Simulation summary

crystal; case; method; remark; ¹⁷O QCC (C_Q) [MHz]; asymmetry parameter of the nuclear quadrupole interaction
amorphous InGaZnO4; "O atom (bonded to 1 Ga and 3 Zn; 2.74 Å from the defect) at an O vacancy (charge +2; the missing O was bonded to 1 In, 1 Ga and 1 Zn; nearest metals In at 2.1 Å, Zn at 2.2 Å, Ga at 2.4 Å, Zn at 2.9 Å and Zn at 3.0 Å)"; r2SCAN; "such values missed their lab check; a learned potential made the glass"; -3.19; 0.26